First-principles data

According to LDA, AgAu2Co (Pmm2) (+1.5% biaxial strain parallel to (001)) has a DOS within ~0.2 eV of EF of 1.212 states/eV per atom, a mean Fermi velocity ⟨vF⟩ of 2.483 10⁵ m/s, a spin polarization near the Fermi level of -73.41 % and a largest on-site spin moment of 1.766 μB.